First-principles data

At the DD-RSH-CAM level, Ge-site Sb in triclinic K$_{3}$H$_{2}$GeNO$_{3}$ (space group P$\bar{1}$, triclinic) (substituted fraction x = 1/4) shows a calculated occupied-unoccupied gap of 3.914 eV, a total spin magnetic moment of the cell of 1 μ_B and a largest on-site spin moment of 0.258 μ_B.